Compound	Symmetry	Theory	Remark	Formation energy per atom [eV atom⁻¹]
Co5Cr2Mo	Cmmm	PBEsol	-	0.1
CoTeY3	P2_1/m	LDA	doubtful: it includes the strain energy of another functional's geometry	-0.7